Simulation summary

## ordered Hf$_{0.2}$Zr$_{0.8}$S$_{0.2}$Se$_{1.8}$ (Cm)
PET-MAD-S 1.6+D3(BJ) (machine-learned potential) results
isotropic shear modulus μ (Hill approximation): 23.16 GPa
Young's modulus (Voigt–Reuss–Hill average): 57.15 GPa
highest phonon frequency at q = 0 for the cell used in the calculation: 295.0 cm^-1
ΔE$_{mix}$ vs. Cm Hf$_5$SSe$_9$ and Cm Zr$_5$SSe$_9$: -0.562 meV/atom
Poisson's ratio (Voigt–Reuss–Hill average): 0.234

## BaInP (P4/nmm), neutral antisite indium on the barium sublattice, calculated in a cell of 24 atoms
r2SCAN results
average outward displacement of the defect's nearest neighbors: -0.282 Å
largest host-atom relaxation distance: 0.337 Å